Computed values

When InAl3P2As2 (space group P3m1) is calculated with mBJ, the computed largest gap near EF is 2.246 eV and the computed energy gap between occupied and unoccupied states is 2.246 eV. We ran r²SCAN on Ni incorporated on the Ge sublattice in beta-Ge₃N₄ (doped with 8.33% nickel) and found that its computed largest gap near EF is 0.848 eV and its computed energy gap between occupied and unoccupied states is 0.127 eV.